Calculated properties

formula, case, functional, remark, lower limit of log10 of the uptake rate on bare Ge over that on SiO2 (400 °C), lower limit of log10 of the uptake rate on bare Ge over that on SiO2 (500 °C), lower limit of log10 of the uptake rate on bare Ge over that on SiO2 (600 °C), upper limit of log10 of the uptake rate on bare Ge over that on SiO2 (400 °C), upper limit of log10 of the uptake rate on bare Ge over that on SiO2 (500 °C), upper limit of log10 of the uptake rate on bare Ge over that on SiO2 (600 °C)
"bare Ge(100), with buckled dimers (p(2×2)) versus amorphous SiO2 with 4.1 OH per nm²", "initial uptake of PH3 with no inhibitor, precursor at 10 Pa", transition-state theory on HSE06-D3(BJ)//r²SCAN+rVV10 (no better than guessing on published processes), "r2SCAN+rVV10 missed its lab check on sticking probabilities; first steps on ideal surfaces, not a film's selectivity; one patch of a glass that a learned potential made; the limits are for a further step that takes 1 s or no time; the slab has a lower form; this approach missed its lab check on selectivity; uptake on bare Ge may be too low", 11.5, 8.4, 6.0, 20.7, 19.2, 17.1